compound	symmetry	case	method	result
Ni₈Cr₂O₁₁	P3̄, no. 147	-	r²SCAN+U	net spin moment 0.0 μ_B/atom
Ni3Ga2Si4	Immm	(101) surface, sites: 2	the study of adsorption in the RPA (on RPBE's orbitals and structures)	ΔE_RPA (top − best non-top site) for H adsorption 0.02 eV; RPA site-preference energy of CO (top minus best other site) -0.30 eV